Simulation summary

At the DFT (r2SCAN) level, Tc₇Nb₁₁O₅₂ (P1) shows a heat of formation of -2.22 eV atom⁻¹.
According to DFT (r2SCAN), SrCa3Ni2Ir2O12 (Pnn2) has a magnetic moment of 0.00 μB/atom.